Computed values

| compound | space group | theory | remark | alloy formation enthalpy from the P-1 parent compounds BiTe2Cl4 and BiSe2Cl4 [meV per atom] |
|---|---|---|---|---|
| Bi2 Cl8 Se1 Te3 | P1, no. 1 | vdW-DF-cx | doubtful: it includes the strain energy of another functional's geometry | -7.339 |